GaBAl3N5 (Cm) by PET-OMat-S (machine-learned potential) (remark: doubtful: the cell and its end members may not have kept one structure) → energy of mixing from Ga2Al3N5 and B2Al3N5 in the Imm2 structure 35.55 meV/atom